According to ωB97X-D3(BJ), gaseous NFCl2⁺ (doublet, cation of: dichlorofluoroamine) has a harmonic wavenumber (mode 1 of 6 in ascending order) of 218 cm-1, a harmonic wavenumber (mode 2 of 6 in ascending order) of 316 cm-1, a harmonic wavenumber (mode 3 of 6 in ascending order) of 413 cm-1, a harmonic wavenumber (mode 4 of 6 in ascending order) of 612 cm-1, a harmonic wavenumber (mode 5 of 6 in ascending order) of 1017 cm-1 and a harmonic wavenumber (mode 6 of 6 in ascending order) of 1160 cm-1.
At the r2SCAN ΔSCF on r2SCAN+rVV10 geometries level, a Hf atom (in Cl3Hf; bonded to 3 Cl, and to 3 F of the surface) of reacted HfCl4 (split into Cl3FHf (with F from the slab, on F) and Cl (on Si)) on Si(100)-(2×1):F with F–Si–Si–F dimers (coverage 0.85 per nm²) (remark: not checked against measurements; other products may be lower; less sure for a transition metal in a compound) shows a core-level Hf 4f7/2 binding-energy shift (relative to Hf bonded to 4 Cl in gaseous HfCl4) of -0.86 eV, an initial-state part of the Hf 4f7/2 shift (relative to Hf bonded to 4 Cl in gaseous HfCl4) of 0.18 eV and a final-state (screening) part of the Hf 4f7/2 shift (relative to Hf bonded to 4 Cl in gaseous HfCl4) of -1.04 eV.